DFT results

With r2SCAN+rVV10, we obtain for bis(ethylcyclopentadienyl)ruthenium adsorbed on a full inhibitor layer of 1-hexene (bound by BuCHCH2 → C6H11* + ½ H2; 2.7 per nm²), less one molecule per cell, on pristine Cu(111) (1.48 nm² supercell) (remark: the inhibitors move aside, over an unknown barrier) a nearest-neighbor distance from the molecule's C to surface Cu of 2.76 Å, a vertical position of the precursor's Ru atom relative to the topmost non-hydrogen atom of the unperturbed layer, positive above of -0.3 Å and a net Bader charge of the adsorbed molecule of -0.03 e.